Calculations on a neutral niobium vacancy defect (site 1 of 4) in cubic TiNb₁₅ in Pm3̄m, cubic (32-atom cell, Ti-rich) with PBEsol yield an E_f of 2.62 eV.
Calculations on vanadium-site zirconium in L12 VRh₃ (1 in 8) with TM yield a DOS within ~0.4 eV of E_F of 0.720 states/eV per atom.